Formula	Space group	Case	Theory	Result
LN-type ZnSnO3	-	-	HSE06	ε_inf 4.05; optical refractive index 2.01; linear birefringence 0.034; sub-gap reflectivity R 0.113; electronic polarisability 6.77 Å³ per formula unit
Sr7H12Br2	#174	-	r²SCAN	average vibrational frequency of the strontium atoms 118 1/cm; average vibrational frequency of the hydrogen atoms 806 1/cm; average vibrational frequency of the bromine atoms 103 1/cm
CaAg2O4	I41/a	at 600 K	r²SCAN	lattice thermal conductivity κL 5.5 W/mK; monoisotopic lattice thermal conductivity 5.5 W/mK; lattice thermal conductivity including grain-boundary scattering (100 nm grains) 4.1 W/mK; lattice contribution to the thermal diffusivity 1.8 mm²/s; volumetric heat capacity at constant volume 3.06 MJ/(m³ K); anharmonic phonon linewidth as a percentage of phonon frequency (weighted by heat capacity) 2.5
NaI3O8	P-4	-	r²SCAN	average vibrational frequency of the sodium atoms 163 1/cm; average vibrational frequency of the iodine atoms 189 1/cm; average vibrational frequency of the oxygen atoms 401 1/cm
Cu2Cd Laves phase	#194	-	r²SCAN	plasma frequency along the a axis 7.3 eV; c-axis plasma frequency 6.6 eV
GeRuSe	#31	-	r²SCAN	largest electro-optic tensor element rij 3.91 pm/V; max. electro-optic FOM (n³r) 394 pm/V; maximum n³r/ε with ε along the applied field 13.1 pm/V
BaRhF5	#19	300 K	r²SCAN	phononic part of the thermal conductivity for heat flow along the crystallographic a axis 1.3 W/mK; lattice thermal conductivity κl in the b direction 1.4 W/mK; lattice thermal conductivity along the c axis 1.3 W/mK
MgGa2SnAs4	#121	-	r²SCAN+rVV10 and r²SCAN	electron Fröhlich coupling constant 0.081; stabilisation energy of the electron polaron 2.7 meV; polaronic electron mass 0.065 m_0; hole Fröhlich coupling constant 0.202; polaron binding energy Ep (holes) 6.7 meV; mean polar LO phonon energy 33 meV
HgCdS2	Pna21	-	r²SCAN+rVV10	constant-volume specific heat (Cv, 298 K) 0.247 J g⁻¹ K⁻¹
Cs3SbO4	Pnma	-	r²SCAN and r²SCAN+rVV10	highest longitudinal-optic (LO) polar mode frequency 746 1/cm
K2SiAs2	#72	holes	HSE06+SOC	600 K Seebeck coefficient when doped to 1e+18 carriers per cubic centimeter 657 μV K⁻¹; 600 K Seebeck coefficient when doped to 1e+19 carriers per cubic centimeter 459 μV K⁻¹; 600 K Seebeck coefficient when doped to 1e+20 carriers per cubic centimeter 266 μV K⁻¹; 600 K Seebeck coefficient when doped to 1e+21 carriers per cubic centimeter 94 μV K⁻¹
Ni5O8	#12	-	r²SCAN+U	constant-volume specific heat (Cv, 298 K) 0.533 J g⁻¹ K⁻¹